Formula, Functional, Remark, S–V pair migration energy along [-111] (Ir sites) [eV], S–V pair migration energy along [1-45] (Ir sites) [eV], Energy barrier for S interstitial or interstitialcy migration along [-111] [eV], Energy barrier for S interstitial or interstitialcy migration along [1-45] [eV]
diffusion of sulfur along a Σ7 (321)[-111] symmetrical tilt grain boundary in face-centered cubic iridium, RPBE, the same calculation in r2SCAN missed its lab check, 1.57, 1.72, 1.06, 1.45